| Formula | Space group | Case | Theory | Remark | Result |
|---|---|---|---|---|---|
| Mo₁₅Si₂Sb₁₀ | Cm, #8 | near configuration | r2SCAN+SOC | doubtful: it includes the strain energy of another functional's geometry | pair association energy (negative favors association) -0.076 eV |
| In2Al2AsSb3 | P1 | - | HSE | - | theoretical largest gap near EF 0.754 eV; theoretical highest occupied to lowest unoccupied eigenvalue gap 0.754 eV |
| scheelite-type strontium molybdate | - | Ba substituting for Sr (Ba_Sr), substituted fraction x = 1/8 | HSE | doubtful: it includes the strain energy of another functional's geometry | substitutional energy 0.1 eV |
| MgHgSe2 | Pmn21 | - | r²SCAN | - | lattice parameter a 4.301 Å; lattice parameter b 8.535 Å; c-axis lattice parameter 6.065 Å |